AgSc6Te2 in P-62m, #189 by DFT-r2SCAN -> magnetisation 0.029 T, spin polarisation at Fermi level -5 %
Mn6Si5 in Ibam, #72 by DFT-r2SCAN -> magnetisation 1.29 T, spin polarisation at Fermi level -18 %